DFT results

[DFT-HSE06] NaSbS2, (001) film, about 11 Å thick, with Ag for the outermost Na: calculated E_g (direct) = 0.881 eV
[mTASK] Cs2PdS2(010) surface (space group Immm), 14.7 Å film: calculated E_g (direct) = 1.643 eV
[HSE12] Hg2Zn2STe3(010) surface (space group Cm), 6.5 Å film: calculated E_g (direct) = 2.442 eV
[DFT-HSE06] Cs2NbSeCl5 (space group I4mm): calculated E_g (direct) = 2.822 eV, harmonic average of the effective mass of holes over crystal directions = 1.660 m_e